Simulation summary

formula; symmetry; functional; remark; highest Γ-point phonon frequency [cm^-1]
Hf2NbTl; Cmcm, #63; PET-OMat-S (machine-learned potential); without LO-TO splitting; 165
Pb4Sn2STe5; P3m1; r²SCAN; without LO-TO splitting; 184
SbAsSe; P4/nmm, #129; r²SCAN; without LO-TO splitting; 135
Lu2Pt5Si2; P4/mmm, #123; HSE; without LO-TO splitting; 479